First-principles data

RhRu(PO4)2 (C2/m, No. 12) by r2SCAN meta-GGA (remark: the magnetic order is undecided) -> magnetic moment per atom 0.08 Bohr magnetons per atom
MnCrWO6 (Pc) by r2SCAN+U -> formation enthalpy -2.19 eV/atom
Cu3S2 (P-4m2, No. 115) by r2SCAN meta-GGA -> calculated Eg 0.00 eV
CaEuNH (R3m) by r2SCAN meta-GGA -> theoretical density 5.14 g/cm^3, decomposition energy ΔEd (compound minus competing phases) 12 meV atom⁻¹, energy of cohesion 3.78 eV/atom
NbO (Pm-3m, No. 221) by r2SCAN meta-GGA -> theoretical density 7.23 g/cm^3, energy of cohesion 6.85 eV/atom, electronic density of states at the Fermi level N(EF) 0.346 per eV per atom [experimental value: density = 7.3 g/cm³ (cubic, theoretical density), cohesive energy = 7.3 eV per atom (heat of atomization of crystalline solid)]
Rb2NiBr6 (P2/m, No. 10) by HSE06 hybrid DFT -> calculated Eg 2.60 eV
Mn7ThO12 (Im-3) by r2SCAN meta-GGA -> theoretical density 6.38 g/cm^3, energy of cohesion 5.48 eV/atom, electronic density of states at the Fermi level N(EF) 0.18 per eV per atom
Hg7O6Cl2 (P-1) by r2SCAN+D4 -> theoretical density 9.27 g/cm^3
Sc2Ni2SnTe (C2, No. 5) by DFT (PBE) -> formation enthalpy -0.80 eV/atom
LuVGe (I4/mmm, No. 139) by r2SCAN meta-GGA -> formation enthalpy -0.60 eV/atom
CrThS3 (Pnma, No. 62) by r2SCANh -> r2SCANh band gap 1.52 eV, Eg,dir − Eg (r2SCANh) 0.15 eV
KFe3Nb4O12 (Im-3) by r2SCAN+U -> formation enthalpy -2.40 eV/atom